Computed values

When a neutral yttrium-on-germanium antisite defect (YGe) (site 2 of 3) in tetragonal Y2Cu3GaGe4 in No. 115 (30-atom host supercell, chemical potentials taken from the elemental phases) is calculated with MACE-MPA-0 (machine-learned potential), the energy of formation is 1.06 eV. We ran hybrid DFT (HSE06) on a neutral niobium vacancy defect (VNb) (site 3 of 6) in orthorhombic Nb14WPt in No. 65 (32-atom host supercell, chemical potentials taken from the elemental phases) (remark: doubtful: it includes the strain energy of another functional's geometry) and found that its energy of formation is 3.60 eV. We ran DFT (r2SCAN) on a neutral Sr interstitial in SrRhAs in P63/mmc (24-atom cell, from the pure elements) and found that its energy of formation is 2.87 eV. When a neutral platinum vacancy defect (VPt) (next to 4 Cu and 8 Pt) in L13 Pt3Cu (32-atom cell, Pt-rich growth conditions) is calculated with PET-MAD-S 1.6 (machine-learned potential), the energy of formation is 1.31 eV. When a neutral Ga vacancy in LaZn2GaGe in P4/nmm (40-atom cell, from the pure elements) is calculated with DFT (PBEsol), the energy of formation is 1.36 eV. When a neutral Zn vacancy (site 3 of 3) in Mn2Zn5Ga in Pbam (32-atom cell, from the pure elements) is calculated with DFT (PBEsol), the energy of formation is 1.36 eV. We ran DFT (PBEsol) on a neutral Ni vacancy (site 2 of 3) in Y2MnNi4P3 in P-4m2 (40-atom cell, from the pure elements) and found that its energy of formation is 1.41 eV. When a neutral Al interstitial in Al7P5As2 in R3m (56-atom cell, from the pure elements) is calculated with DFT (LDA) (remark: doubtful: it includes the strain energy of another functional's geometry), the energy of formation is 3.20 eV. We ran SevenNet-l3i5 (machine-learned potential) on a neutral nickel-on-copper antisite defect (NiCu) in trigonal Ni7Cu2 in No. 162 (27-atom cell, Ni-rich growth conditions) and found that its energy of formation is 0.10 eV. We ran DFT (PBEsol) on a neutral gallium vacancy defect (VGa) (next to 6 Ga and 6 Ti) in hexagonal TiNbGaC in No. 187 (32-atom host supercell, chemical potentials taken from the elemental phases) and found that its energy of formation is 2.95 eV. When a neutral iron-on-chromium antisite defect (FeCr) in tetragonal CrFe2GaC in No. 123 (30-atom host supercell, chemical potentials taken from the elemental phases) is calculated with DFT (PBEsol), the energy of formation is -0.15 eV. We ran DFT (r2SCAN) on a neutral selenium vacancy defect (VSe) (site 1 of 2) in tetragonal Zn4SSe2Te in No. 82 (32-atom host supercell, chemical potentials taken from the elemental phases) and found that its energy of formation is 4.10 eV. We ran hybrid DFT (HSE06) on a neutral gallium vacancy defect (VGa) (site 1 of 2) in rhombohedral Ga2AlB2As5 in No. 160 (30-atom host supercell, chemical potentials taken from the elemental phases) (remark: doubtful: it includes the strain energy of another functional's geometry) and found that its energy of formation is 2.70 eV. We ran SCAN+rVV10 on a neutral Ta-on-Nb antisite (site 2 of 5) in TaNb7P8 in Amm2 (32-atom cell, from the pure elements) (remark: doubtful: it includes the strain energy of another functional's geometry) and found that its energy of formation is 0.26 eV. When a neutral lead vacancy defect (VPb) (next to 3 S and 3 Se) in trigonal MgPb2S2Se in No. 156 (24-atom host supercell, chemical potentials taken from the elemental phases) is calculated with hybrid DFT (HSE06), the energy of formation is 2.56 eV. We ran DFT (PBEsol) on a neutral Ga-on-Se antisite (site 2 of 2) in Y4GaTeSe2 in P2/m (32-atom cell, from the pure elements) and found that its energy of formation is 2.54 eV. We ran SCAN+rVV10 on a neutral N vacancy (next to 3 Al and 1 Sc) in ScAlN2 in R3m (32-atom cell, from the pure elements) (remark: doubtful: it includes the strain energy of another functional's geometry) and found that its energy of formation is 4.91 eV. When a neutral Nb-on-S antisite (site 4 of 4) in HfZrNb2S8 in C2/m (24-atom cell, from the pure elements) is calculated with rVV10, the energy of formation is 3.20 eV. We ran GAM on a neutral Al-on-Sb antisite (site 1 of 3) in InAl5As3Sb3 in P3m1 (36-atom cell, from the pure elements) and found that its energy of formation is 3.19 eV. We ran DFT (LDA) on a neutral Se-on-Hg antisite (next to 2 Se) in Cs2Hg3Se4 in C2/m (36-atom cell, from the pure elements) (remark: doubtful: it includes the strain energy of another functional's geometry) and found that its energy of formation is 1.12 eV. When a neutral cesium-on-potassium antisite defect (CsK) in orthorhombic ordered Cs0.75K0.25Cl in No. 65 (32-atom host supercell, chemical potentials taken from the elemental phases) is calculated with DFT (PBEsol), the energy of formation is -0.15 eV. We ran SG4 on a neutral ruthenium vacancy defect (VRu) (site 2 of 3) in triclinic Ta2Ru5Al3 in No. 2 (30-atom host supercell, chemical potentials taken from the elemental phases) (remark: doubtful: it includes the strain energy of another functional's geometry) and found that its energy of formation is 2.73 eV. We ran AM05 on a neutral Se-on-S antisite in TaPtSSe3 in P3m1 (24-atom cell, from the pure elements) (remark: doubtful: it includes the strain energy of another functional's geometry) and found that its energy of formation is 0.20 eV. When a neutral interstitial copper atom (Cu_i) in tetragonal ordered GaAs0.25Sb0.75 in No. 115 (32-atom host supercell, chemical potentials taken from the elemental phases) is calculated with DFT (PBEsol), the energy of formation is 1.41 eV.